DFT results

compound, case, functional, remark, solute contribution to the specific grain boundary resistance [fΩ m²], AR [fΩ m²], mean electron reflectivity [%], Landauer G/A [×10¹⁵ S/m²]
N at the (11-22)[1-100] symmetric tilt grain boundary in hcp Ru, "interstitial, 4.23 solute atoms per nm²", r²SCAN + Landauer transport, this method missed its lab check on pure metals' clean boundaries; may not be converged, 0.15, 0.542, 47.6, 0.8784